Calculated properties

## fluorite cadmium(II) fluoride (111) surface, 12.7 Å film
DFT-PBE results
surface energy: 0.32 J/m2